Computed values

When AlV3O9 (C2/c) is calculated with r2SCAN shifted to the HSE06 gap, the refractive index at long wavelengths is 2.01, the electronic permittivity is 4.03, the refractive index at 589 nm is 2.09, the birefringence at long wavelengths is 0.040, the birefringence at 589 nm is 0.037 and the Abbe number is 17. When YPd3Sn2 (P63/mmc) is calculated with r2SCAN, the states at the Fermi level is 0.51 per eV per atom. We ran r2SCAN+rVV10 on C$_{6}$H$_{12}$ClNO$_{3}$ (P2$_{1}$) and found that its distance to the next valence band is 0.00 eV. We ran r2SCAN on Ti$_{2}$MnFe (P4/mmm) and found that its interband ε2 (3 eV) is 25 and its interband ε2 (5 eV) is 13. We ran r2SCAN on BaCaZn10 (Pmmm) and found that its mean Bader basin volume (Ba) is 25.6 Å³, its mean Bader basin volume (Ca) is 14.4 Å³ and its mean Bader basin volume (Zn) is 18.0 Å³. When AgMg2GaTe4 (I-42m) is calculated with r2SCAN+rVV10, the electron density of states mass is 0.30 m_e, the effective density of conduction states at 300 K is 4.2e+18 per cm³, the distance to the next conduction band is 0.82 eV, the hole mass is 0.79 m_e, the hole density of states mass is 0.99 m_e and the effective density of valence states at 300 K is 2.5e+19 per cm³. We ran r2SCAN on NaPtPb$_{2}$ (Cmcm) and found that its mean Bader basin volume (Na) is 10.1 Å³, its mean Bader basin volume (Pt) is 28.9 Å³ and its mean Bader basin volume (Pb) is 30.4 Å³. We ran r2SCAN+rVV10 on Tl$_{2}$ZnSnTe$_{4}$ (I$\bar{4}$2m) and found that its elastic constant (C11) is 42.4 GPa, its elastic constant (C12) is 19.1 GPa, its elastic constant (C13) is 17.1 GPa, its elastic constant (C33) is 64.8 GPa, its elastic constant (C44) is 17.3 GPa and its elastic constant (C66) is 15.2 GPa.